Calculated properties

At the SevenNet-l3i5 (machine-learned potential) level, tetragonal gold gallium selenide AuGaSe2 (I-42m, #121) shows a C44 of 0.77 GPa and a VRH Poisson's ratio of 0.349.
According to vdW-DF-cx, cubic ordered LiMg0.5Zn0.5 (Fm-3m, #225) has a C44 of 45.78 GPa and a VRH Poisson's ratio of 0.255.
According to SevenNet-l3i5 (machine-learned potential), tetragonal intermetallic WPt2Cu (P4/mmm, #123) (remark: doubtful: it relaxed to a cell whose proportions differ from the given one's by over 8%) has a C44 of 86.59 GPa, a VRH Poisson's ratio of 0.330, a polycrystalline longitudinal elastic wave velocity vl of 4.310 km s⁻¹, a polycrystalline transverse sound velocity of 2.173 km s⁻¹ and a Debye temperature from elastic constants of 295.2 K.
According to DFT (PBEsol), Hg5S4Te (R3m) has a C44 of 11.71 GPa, a VRH Poisson's ratio of 0.379, a polycrystalline longitudinal elastic wave velocity vl of 3.085 km s⁻¹, a polycrystalline transverse sound velocity of 1.360 km s⁻¹ and a Debye temperature from elastic constants of 152.3 K.